Computed values

whewellite (CaC2O4·H2O) by r2SCAN+rVV10 => hole effective mass along the b axis 2.7 m_e, effective hole mass along a direction 18° from the a axis 9.6 m_e, hole effective mass m_h* at 18° from the (001) normal 30 m_e
PbCuVO4(OH) [Pnma] by r2SCAN shifted to the HSE06 gap => RI at 589 nm (along a) 2.16, refractive index along the b axis at 589 nm 2.14, real part of the refractive index for E ∥ c at 589 nm 2.23
Y2Au3Ga [Pmm2] by DFT-r2SCAN => N(E_F) 0.46 per eV per atom
GdAgZnP2 [#156] by DFT-r2SCAN => E_hull 55 meV atom⁻¹, E_coh 3.82 eV atom⁻¹, ρ 6.66 g cm⁻³
TlAc(BO3)2 [#15] by DFT-r2SCAN => electron effective mass m_e* along the b direction 0.36 m_e, electron eff. mass (5° off the (100) normal) 0.40 m_e, electron m* at 5° relative to the c axis 0.88 m_e
Li4HgAs2 [#166] by DFT-r2SCAN => E_hull 1 meV atom⁻¹, E_coh 2.42 eV atom⁻¹, ρ 4.30 g cm⁻³, ΔH_f (incl. SOC) -0.643 eV atom⁻¹
Ca3Ag3Sb2As [#189] by DFT-HSE06 => theoretical band gap with SOC 0.08 eV
YTaSn [P4/nmm] by DFT-r2SCAN => unscreened plasma frequency 3.29 eV, rms electron group velocity at E_F 5.05 ×10⁵ m/s, ρ_0λ product 24.7 ×10⁻¹⁶ Ω m², min. plasma freq. 2.03 eV, largest intraband plasma frequency 3.77 eV, product of resistivity and electron mean free path along the most favourable axis 19.8 ×10⁻¹⁶ Ω m²
BiWO4F [#12] by DFT-r2SCAN => F-site V_zz 7.81 ×10²¹ V/m², asymmetry parameter of the electric field gradient at F 0.22
BaMo3Se3 [#176] by DFT-r2SCAN => interband ε_2 at 0.5 eV 9.6, interband ε_2 at 0.75 eV 4.1, interband ε_2 at 1 eV 3.2, interband ε_2 at 1.25 eV 1.8, interband ε_2 at 1.5 eV 2.3, interband ε_2 at 2 eV 4.6
C14H13BrO4 [#2] by DFT-HSE06 => theoretical bandgap energy 4.0 eV
olivine-type NaSmGeO4 by DFT-HSE06 (remark: 4f levels left out) => theoretical direct gap E_g^dir 5.54 eV